Computed values

hexagonal Ti₅Co (P6₃/mmc, hexagonal), (101̄0) face, film thickness 9.4 Å | HSE06 | work function Φ: 3.75 eV
Y3AlInN5 (Imm2) | SevenNet-0 (machine-learned potential) | formation energy: -1.12 eV per atom
BaZnCl4 (Pbcn), (001) surface, 6.8 Å film | PBEsol | theoretical bandgap: 4.81 eV
triclinic ScCu₂Zn₁₀ (P1̄, triclinic), neutral Cᵢ center, 26-atom supercell, elemental reference states | MACE-MPA-0 (machine-learned potential) | formation energy: 1.93 eV
orthorhombic CuNiSbS₃ (P2₁2₁2₁, orthorhombic), (001) face, film thickness 12.1 Å | HSE06 | theoretical smallest valence-to-conduction band gap at the same k-point: 1.843 eV
trigonal Ta₃Nb₃W₂C₄ (P3m1, trigonal), neutral V_C center (next to 6 Ta), 48-atom supercell, elemental reference states | BEEF-vdW (remark: doubtful: it includes the strain energy of another functional's geometry) | formation energy: 2.86 eV
orthorhombic RuCo₄NiCu₂ (Immm, orthorhombic) | SevenNet-l3i5 (machine-learned potential) | modulus of rigidity (Hill average): 75.95 GPa | polycrystalline Young's modulus (Hill): 205.1 GPa | largest normal-mode wavenumber at the simulation cell's Brillouin-zone center: 295.5 cm⁻¹ | isotropic Poisson ratio (VRH): 0.350 | longitudinal sound speed in the polycrystalline material: 5.912 km/s | S-wave velocity of the polycrystalline material: 2.836 km/s
Sc2Ge2Se5 (Cm) | HISS (remark: doubtful) | electron band mass: 0.62 m0